RuAl8 [I4/mmm], (001) surface, 7.8 Å film; HSE12s (remark: doubtful: it includes the strain energy of another functional's geometry); surface energy σ: 1.24 J m-2
tetragonal Ca4GeS5(100) surface [I4], 17.7 Å thin film; DFT-PBEsol; surface energy σ: 0.59 J m-2
PtAg3 [C2/m], (010) surface, 8.5 Å film; DFT-HSE06 (remark: doubtful: it includes the strain energy of another functional's geometry); surface energy σ: 1.09 J m-2
CsCl-type GdAl(110) surface, 7.6 Å thin film; DFT-PBEsol; surface energy σ: 1.22 J m-2
Zr2N2Se [P63/mmc], (10-11) surface, 12.2 Å film; DFT-HSE06; surface energy σ: 1.72 J m-2
rhombohedral MgHf2C(11-20) surface [R3m], 9.8 Å thin film; DFT-HSE06 (remark: doubtful: it includes the strain energy of another functional's geometry); surface energy σ: 2.08 J m-2
tetragonal Rb4OBr2(100) surface [I4/mmm], 8.1 Å thin film; DFT-PBEsol; surface energy σ: 0.16 J m-2
orthorhombic iron diantimonide(001) surface [Pnnm], 7.8 Å thin film; DFT (LDA) (remark: doubtful); surface energy σ: 1.37 J m-2
monoclinic YAu6Al(010) surface [C2/m], 4.3 Å thin film; DFT-PBEsol; surface energy σ: 1.08 J m-2
monoclinic Pd8SbSe2(100) surface [C2/m], 13.9 Å thin film; HISS (remark: doubtful: it includes the strain energy of another functional's geometry); surface energy σ: 0.50 J m-2
orthorhombic In2AlN2As(100) surface [Imm2], 9.2 Å thin film; DFT-HSE06 (remark: doubtful: it includes the strain energy of another functional's geometry); surface energy σ: 0.92 J m-2
tetragonal CaLaZn(100) surface [I4mm], 3.6 Å thin film; SevenNet-l3i5 (machine-learned potential); surface energy σ: 0.56 J m-2
tetragonal WMo2Co2(100) surface [I4mm], 10.8 Å thin film; r2SCAN+rVV10 (remark: doubtful: it includes the strain energy of another functional's geometry); surface energy σ: 3.56 J m-2
rhombohedral Sc6TaO12(10-11) surface [R-3], 11.8 Å thin film; DFT-r2SCAN (remark: doubtful: the cells may differ in a second way, such as a distortion that only some of them made, so their differences needn't come from the stated change); surface energy σ: 1.34 J m-2
orthorhombic copper cadmium germanium selenide(110) surface [Pmn21], 10.4 Å thin film; DFT (LDA) (remark: doubtful: it includes the strain energy of another functional's geometry); surface energy σ: 0.40 J m-2
Co2Pt [I4/mmm], (110) surface, 9.3 Å film; DFT-r2SCAN; surface energy σ: 2.21 J m-2
CoPt4Ni [P4/mmm], (110) surface, 5.7 Å film; AM05 (remark: doubtful: it includes the strain energy of another functional's geometry); surface energy σ: 2.59 J m-2
tetragonal YScIn2N4(110) surface [P4mm], 11.7 Å thin film; DFT (LDA) (remark: doubtful: it includes the strain energy of another functional's geometry); surface energy σ: 1.09 J m-2
tetragonal LaRh4Sn6(001) surface [I-42m], 4.8 Å thin film; BLYP (remark: doubtful: it includes the strain energy of another functional's geometry); surface energy σ: 0.59 J m-2
cubic strontium hexafluorogermanate(110) surface [Fm-3m], 8.9 Å thin film; r2SCAN+SOC; surface energy σ: 0.60 J m-2
RbAgF2 [R-3m], (10-10) surface, 3.5 Å film; DFT-r2SCAN (remark: doubtful: it includes the strain energy of another functional's geometry); surface energy σ: 0.22 J m-2
rhombohedral MgYSc2Zn4(10-10) surface [R-3m], 4.1 Å thin film; DFT-HSE06 (remark: doubtful: it includes the strain energy of another functional's geometry); surface energy σ: 1.28 J m-2
Ti3Nb2C4 [C2/m], (001) surface, 13.1 Å film; r2SCAN+SOC (remark: doubtful: it includes the strain energy of another functional's geometry); surface energy σ: 2.50 J m-2
tetragonal Y5Bi4Se(100) surface [I4/m], 14.5 Å thin film; HISS (remark: doubtful: it includes the strain energy of another functional's geometry); surface energy σ: 0.75 J m-2
orthorhombic Ba3GeO(001) surface [Pnma], 3.7 Å thin film; HISS (remark: doubtful: it includes the strain energy of another functional's geometry); surface energy σ: 0.52 J m-2
tetragonal U2RhC2(001) surface [I4/mmm], 6.2 Å thin film; PBEsol+SOC; surface energy σ: 2.29 J m-2
tetragonal AgZn2AlSe4(100) surface [I-42m], 14.4 Å thin film; DFT-r2SCAN; surface energy σ: 0.65 J m-2
cubic Cs2TcBr6(110) surface [Fm-3m], 11.1 Å thin film; DFT-PBEsol; surface energy σ: 0.11 J m-2
B19 TiAu [Pmma], (100) surface, 9.2 Å film; DFT-PBEsol; surface energy σ: 1.79 J m-2
tetragonal La3Fe2B2N3(100) surface [I4/mmm], 3.6 Å thin film; PET-OMat-S (machine-learned potential); surface energy σ: 1.16 J m-2
trigonal PtNi3Cu2Al4(11-20) surface [P3m1], 4.0 Å thin film; DFT (LDA) (remark: doubtful: it includes the strain energy of another functional's geometry); surface energy σ: 1.96 J m-2
orthorhombic MnFe3Co2(010) surface [Cmmm], 6.0 Å thin film; DFT (LDA) (remark: doubtful: it includes the strain energy of another functional's geometry); surface energy σ: 3.27 J m-2